With r2SCAN ΔSCF on r2SCAN+rVV10 geometries, we obtain for a C atom (bonded to 3 H and C; C-C 1.53 Å) of intact adsorbed tBuNH2 on O-covered Ir(111) (0.25 ML, fcc sites, 2×2) (at a coverage of 0.98/nm²) (remark: not checked against measurements; the hole is probably overscreened in this small cell) a core-level C 1s binding-energy shift (relative to C bonded to 3 H and C in gaseous tBuNH2, 1.53 Å from its heavy neighbour, after adding the adsorbate-free surface's work function) of 0.24 eV and a final-state (screening) part of the C 1s shift (relative to C bonded to 3 H and C in gaseous tBuNH2, 1.53 Å from its heavy neighbour, after adding the adsorbate-free surface's work function) of -1.42 eV.
Calculations on the dissociation of adsorbed CH₃C(CH₂)(CH₃)N into adsorbed CH₃C(CH₂)CH₃ and N on B-precovered Mo(110) (23.2 B atoms per nm²) (A = 1.12 nm²) with harmonic transition-state theory on r2SCAN+rVV10//rev-vdW-DF2 (remark: the same calculation in rev-vdW-DF2 missed its lab check on clean surfaces' barriers) yield a log10 of the forward rate constant in s⁻¹ (200 °C) of 1.6, a log10 of the forward rate constant in s⁻¹ (300 °C) of 3.7, a log10 of the forward rate constant in s⁻¹ (400 °C) of 5.2 and a log10 of the backward rate constant in s⁻¹ (300 °C, per site at unit coverages) of 0.6.
With rev-vdW-DF2, we obtain for the Ag_Ti defect 0.8 Å beneath the Si/Ti-terminated (210) surface of TiSi (a > c > b) a height of Ag above the clean surface's top atoms of -0.51 Å, a displacement of Ag from the lattice site of 0.33 Å, a distance from Ag to the nearest Si of 2.61 Å, a distance from Ag to the nearest Ti of 3.16 Å, a Bader charge of Ag of -0.24 e and a largest displacement of a host atom of 0.13 Å.
Calculations on the aqueous SiF₃-OSi(OH)F₂ + HF₂⁻ reaction (Si–O cleavage, SiO₂ cluster model) (3 extra explicit H2O, [etchant] = 1 M, associative alternative to the lowest pathway found) with LC-ωPBE-D3(BJ)/SMD//B3LYP-D4 (remark: this method missed its lab check; rough, as a constrained structure stands in for a saddle) yield a Gibbs energy barrier at 25 °C (largest rise from the reactants or any minimum reached first) of 38.7 kJ/mol.